HSE06 at r²SCAN's lattice run on 4H-silicon carbide in P63mc, defect pair of silicon-site phosphorus and a carbon interstitial (P(Si)–C(i)), 4H polytype, charge 0, Cs symmetry, local vibrational mode: the 3rd highest of 4, mostly of atoms other than the defect's C and P, in a phonon gap (remark: its lab check passed, but had no case like this) finished: harmonic wavenumber ν̃ = 726 cm⁻¹
transition-state theory on ωB97M-V//r²SCAN+rVV10 run on NH2/NH-terminated amorphous Si3N4 (4.3 NH2/nm², 4.3 NH/nm²), reaction C6H4N3* + H2 → benzotriazole + H* at a full inhibitor layer of benzotriazole (bound by benzotriazole + NH2* → C6H4N3* + NH3; 3.4 per nm²), lateral cell area 1.16 nm², under 10 Pa of gas (remark: r2SCAN+rVV10 missed its lab check on layers' densities and losses; its edge-sharing tetrahedra may be unusually reactive; one patch of a glass that a learned potential made; the loss may only thin the layer; the slab has a lower form) finished: log10(r_net / s⁻¹) per site at 150 °C, competing reactions neglected = -27.4, log10(r_net / s⁻¹) per site at 250 °C, competing reactions neglected = -21.7, log10(r_net / s⁻¹) per site at 350 °C, competing reactions neglected = -17.9, log10(r_net / s⁻¹) per site at 450 °C, competing reactions neglected = -15.1
r²SCAN-D4//ωB97X-D3(BJ) run on gas-phase reaction HCl + cyclo[OSiH2OSiH2OSiH2] → HOSiH2OSiH2OSiH2Cl, second reactant: a molecular model of a siloxane ring of three Si; surface modeled: silica (remark: not checked against measurements) finished: molar reaction enthalpy ΔrH at T = 298 K = -10.2 kJ mol⁻¹
LDA run on layered hexagonal GaN co-doped with 4.17 cat% Zn and 4.17 cat% Ti, held flat, zero external stress, random alloy modelled by one Ga44Zn2Ti2N48 SQS (remark: not checked against measurements) finished: a-axis length = 3.286 Å, c-axis length = 4.660 Å
r²SCAN with semicore states run on amorphous mixed oxide of indium, gallium and zinc in the atomic proportions 1:3:2, O atom (bonded to 1 In and 2 Ga at 1.84 to 2.16 Å), quenched sample no. 4, free of defects (remark: such values missed their lab check; a learned potential made the glass) finished: ¹⁷O C_Q = 5.44 MHz
r²SCAN-D4/SMD//B3LYP-D4 run on aqueous cleavage of the Ge-O bond of Ge(OH)3-OSiH3 (a cluster model of SiGe's oxide) by acetic acid, 3 additional explicit H₂O, etchant at 1 mol L⁻¹, alternative pathway (associative) rather than the lowest found (remark: this method missed its lab check) finished: overall free-energy barrier ΔG‡ (25 °C, largest climb from the reactants or any earlier minimum) = 55.9 kJ mol⁻¹
one-shot HSE06 on r²SCAN+rVV10 orbitals and geometries run on a free-standing (211) film of 3 cation layers cut from antipolar orthorhombic (Pbca) HfO2, indexed on a 10.0 × 5.2 × 5.0 Å cell, bare (remark: not checked against measurements; the k-mesh can miss a band edge) finished: mean IE of the two faces = 7.76 eV, average electron affinity (EA) of the top and bottom surfaces = 2.30 eV, calculated band gap (counting any surface states) = 5.46 eV
harmonic transition-state theory on optB88-vdW//rev-vdW-DF2 run on Al(C2H5)3* → Al(C2H5)2* + C2H5* on Al/Sc-terminated Al3Sc(111) with 10.3 Sc/nm² preadsorbed, periodic surface cell of 1.16 square nanometres (remark: the same calculation in rev-vdW-DF2 missed its lab check on clean surfaces' barriers; the saddle has no imaginary mode on a rigid slab; the surface itself rearranges; the program warned about an electronic state; may be too fast, as any rise to the separated fragments isn't counted) finished: reactive sticking coefficient at 300 °C (log10) = 0.0
LAK ΔSCF on r²SCAN geometries run on amorphous InGaZnO4 of low density (4.75 g/cm³), nearest metal to an H on metal at an O vacancy holding two H (charge 0) (remark: not checked against measurements; a learned potential made the glass) finished: In 3d core-level shift (CLS) from the mean In 3d BE of the defect-free film, maximum across the 5 sites that are In = 0.29 eV, 1σ scatter in ΔEB(In 3d) over 5 sites where the atom is In = 0.17 eV, Zn 2p BE shift vs. the defect-free film's Zn mean (average of 5 Zn sites) = 0.08 eV, minimum Zn 2p core-level shift (CLS) across 5 Zn sites, referenced to the mean Zn binding energy in the defect-free film = -0.54 eV, Zn 2p core-level shift (CLS) from the mean Zn 2p BE of the defect-free film, maximum across the 5 sites that are Zn = 0.46 eV, 1σ scatter in ΔEB(Zn 2p) over 5 sites where the atom is Zn = 0.42 eV
HSE06 run on wurtzite GaN in P63mc, O on N's site next to a vacancy of Ga, charge 0, spin 1, about Cs symmetry, nucleus: Ga with 4 N at 1.92 to 1.95 Å, 1.92 Å from the atom with the most spin, mean of 2 alike, the higher in isotropic coupling's size of 2 such (remark: the ground state is unsure; the isotropic part lacks core polarization) finished: isotropic hyperfine parameter a(⁶⁹Ga) = -51.2 MHz, anisotropic part (A∥ − a_iso)/2 of the ⁶⁹Ga hyperfine interaction = 0.41 MHz
RPBE//rev-vdW-DF2 run on Cl adlayer on the Si-terminated t-WSi2(112) surface, periodic surface cell of 1.24 square nanometres (remark: not checked against measurements) finished: mean reaction energy per adsorbate for forming the adlayer from Cl2(g), at 0.8 nm⁻² = -2.19 eV, mean reaction energy per adsorbate for forming the adlayer from Cl2(g), at 3.2 nm⁻² = -2.14 eV, mean reaction energy per adsorbate for forming the adlayer from Cl2(g), at 4.8 nm⁻² = -2.08 eV
a collision-limit estimate on CCSD(T)//PBE0-D3(BJ) run on gas-phase reaction BCl(OH)2 → BCl(OH) + OH (remark: not checked against measurements) finished: common logarithm of an upper bound on the high-pressure-limit rate constant in s⁻¹ at 200 °C = -48.7, common logarithm of an upper bound on the high-pressure-limit rate constant in s⁻¹ at 300 °C = -36.9, common logarithm of an upper bound on the high-pressure-limit rate constant in s⁻¹ at 400 °C = -28.6
PBE0-D3(BJ)/SMD//B3LYP-D4 run on Si–Si scission by aqueous HF/CH3COOH in Si(SiH3)F2-SiH3 (Si cluster model), 3 additional explicit water molecules, 1 M preassociated etchant, associative pathway (remark: this method missed its lab check; no saddle was found, so a constrained structure stands in for it) finished: Gibbs free energy of TS2 (Si–Si bond cleavage) relative to the separated reactants at 25 °C = 79.5 kJ mol⁻¹
r2SCAN run on zincblende Al0.67Sc0.33N with 8.33% Gd cation substitution, zero external stress, random alloy modelled by one Al28Sc16Gd4N48 SQS (remark: not checked against measurements) finished: total energy relative to the wurtzite structure = 126.3 meV per formula unit
rev-vdW-DF2//r²SCAN+rVV10 run on F-substituted α-cristobalite SiO2(101) (4.9 F/nm² before substitution, 2.5 O/nm² removed, 2 F added per O removed), reaction O(surface) + 2 HF(g) → 2 F(surface) + H2O(g), in-plane supercell area: 1.63 nm2 (remark: not checked against measurements) finished: mean reaction energy between zero coverage and this coverage = -0.78 eV, mean ΔE_rxn from 1.8 nm⁻² up to this coverage = -1.20 eV
LAK + Boltzmann transport with a constant mean free path run on TaRhP in Pnma, r2SCAN-optimized geometry with lattice parameters b < a < c (remark: the same calculation in r2SCAN missed its lab check) finished: ordinary Hall effect (OHE) coefficient in a weak a-axis magnetic field at 295 K (negative for electrons) = -0.220 ×10⁻¹⁰ m³/C, low-field ordinary Hall constant at 295 K for a field applied along the b direction (positive if hole-like) = -5.25 ×10⁻¹⁰ m³/C, ordinary Hall resistivity per unit field ρH/B at 295 K for weak B along c (negative for electron-like conduction) = -3.82 ×10⁻¹⁰ m³/C, ordinary ⟨RH⟩ (295 K, B → 0, orientation average) = -3.10 ×10⁻¹⁰ m³/C
DD-PBE0 on HSE06 geometries run on sinoite (disilicon dinitride oxide), defect pair of oxygen-site fluorine and a nitrogen vacancy (FO–VN), charge +1, spin 1/2, about C1 symmetry, nucleus: Si with 1 O at 1.60 Å and 2 N at 1.70 to 1.73 Å, 3.2 Å from the atom with the most spin (remark: this charge is never the stable one) finished: Voronoi spin population of the atom = 0.241 electrons
HISS run on amorphous gallium zinc oxide (5:1 Ga:Zn) with one O replaced by N, on a threefold O site with Ga neighbors at 1.83, 1.84 and 1.92 Å in the pristine host, Fermi energy at the conduction band edge, with respect to ½N2 and ½O2 (remark: a learned potential made the glass; not checked against measurements, and a related check on crystals missed; one site in one model) finished: formation energy in charge state +1 = 7.46 eV, formation energy in charge state -1 = 2.45 eV
transition-state theory on rev-vdW-DF2//r²SCAN+rVV10 run on a-Ta2O5 with an OH site density of 4.7 sites/nm², MoCl5 adsorbed on a full inhibitor layer of aniline (bound by aniline + OH* → C6H6N* + H2O; 3.9 per nm²), less one molecule per cell,, 1.27 nm² periodic slab model (remark: not checked against measurements; one patch of a glass that a learned potential made; the adsorbed precursor is ionized, so this holds only at about one per cell; the slab has a lower form; with estimated vibrations) finished: kB T² d ln k_des/dT for molecular desorption at 400 °C = 0.69 eV, log10 of the rate coefficient for molecular desorption in s⁻¹ at 250 °C = 9.9, log10 of the rate coefficient for molecular desorption in s⁻¹ at 400 °C = 11.4, log10 of the rate coefficient for molecular desorption in s⁻¹ at 550 °C = 12.3
r²SCAN+SOC run on L12 Ni3Sn in Pm-3m, r2SCAN-optimized geometry finished: Sharvin conductance per unit area through the (001) plane = 0.234 ×10¹⁵ S/m², Sharvin conductance per unit area through the (110) plane = 0.257 ×10¹⁵ S/m², Sharvin conductance per unit area through the (111) plane = 0.255 ×10¹⁵ S/m²
scalar-relativistic Hartree-Fock run on an isolated pair of neutral Cl and Ar atoms, lowest electronic state found, spin-unrestricted (remark: unlike r2SCAN's) finished: number of excess majority-spin electrons at a distance of 0.7 Å = 5, number of excess majority-spin electrons at a distance of 0.8 Å = 3
harmonic transition-state theory on rev-vdW-DF2 run on the reaction H2* + Br* → HBr* + H* on Si-terminated hexagonal MoSi2(10-11) (remark: this method missed its lab check on barriers; the surface itself rearranges; DFT didn't follow the whole path) finished: log10 of the forward rate constant in s⁻¹ at 200 °C, per site at unit coverages = -2.2, log10 of the forward rate constant in s⁻¹ at 300 °C, per site at unit coverages = -0.1, log10 of the forward rate constant in s⁻¹ at 400 °C, per site at unit coverages = 1.3
RPBE//rev-vdW-DF2 run on TiHBr3(a) + H(a) → TiBr3(a) + H2(a) on Al3Ti(110) (Al-terminated) (remark: this method puts whole depositions too far uphill; the program warned about an electronic state) finished: reaction energy for separately adsorbed reactants and products = 0.33 eV
RPBE + defect scattering theory run on Al2Y in Fd-3m, off-center Cl on Al's site (remark: not checked against measurements) finished: residual resistivity per atomic percent in the dilute limit = 38.5 μΩ cm per at.%